formula, case, theory, remark, result
amorphous Si3N4 with 4.3 NH2 and 4.3 NH per nm², "reaction N-H* + TaCl5 → N-TaCl4* + HCl, 1.16 nm² cell", optB88-vdW//r2SCAN+rVV10, not checked against measurements; its edge-sharing tetrahedra may be unusually reactive; one patch of a glass that a learned potential made; the adsorbed by-product has given its proton to another atom; the slab has a lower form, reaction energy (from the separated reactants to the adsorbed products) -1.54 eV; desorption energy of the gaseous product 0.81 eV
organosilicate glass (SiCOH) with CH3/Si = 2/3 (Si27C18O45H54 model), "reaction Si-O + H2 → Si-H + H-O of one molecule with one Si-O bond, attack on Si bonded to 3 O and 1 C, cleaving one 1.63 Å bond to O that bridges 2 Si at 134°, site chosen for low TS energy", r2SCAN+rVV10, this method missed its lab check on reaction energies; the glass is a bond-switching model, "reaction energy (from the free gas and the empty glass, negative if favourable) 1.21 eV"
the reaction SiI3* → SiI2* + I* on Si-terminated C54-TiSi2(111), -, RPBE//rev-vdW-DF2, not checked against measurements, reaction energy (each species adsorbed separately) -0.27 eV
bare TiN(100), "reaction Ru(EtCp)(dmpd) → C14H19Ru* + H* (by C-H scission, with the H going to the surface's N; Ru(EtCp)(dmpd) = (2,4-dimethylpentadienyl)(ethylcyclopentadienyl)ruthenium), 1.16 nm² cell", rev-vdW-DF2//r2SCAN+rVV10, not checked against measurements, reaction energy (from the separated reactants to the adsorbed products) -0.14 eV
the reaction CH2CH* → C2H2* + H* on Mo(110), -, r2SCAN+rVV10//rev-vdW-DF2, not checked against measurements, reaction energy (each species adsorbed separately) -1.24 eV
"otherwise clean Si(001)-2×1, with its top layer of Ge", "reaction PH* → P* + H* (decomposition of an adsorbed fragment; the group's H moves to a surface Ge atom that is bonded to its site) bridging neighbouring atoms of two dimers in one row (Ge and Ge), 2.36 nm² cell", RPBE//r2SCAN+rVV10, not checked against measurements; the surface rearranged as it relaxed, "reaction energy (to the product, at the best site found) -0.71 eV"
Ti(C2H5)I3* dissociation to TiI3* + C2H5* on Al3Ti(110)-Al, -, optB88-vdW//rev-vdW-DF2, this method puts whole depositions too far uphill, reaction energy (each species adsorbed separately) 0.04 eV
hydrogenated a-SiC containing 42 atom % H (Si40C44H60 supercell), "reaction Si-C + HF → Si-F + H-C of one molecule with one Si-C bond, single typical site, bond length 1.89 Å, first shell of target Si: 4 C, of leaving C: 2 H and 2 Si, angles to the bond at C: 105°, 107°, 115°", r2SCAN on r2SCAN+rVV10 geometries, the same calculation in r2SCAN+rVV10 missed its lab check on reaction energies; the glass is a bond-switching model, "reaction energy (from the free gas and the empty glass, negative if favourable) 0.22 eV"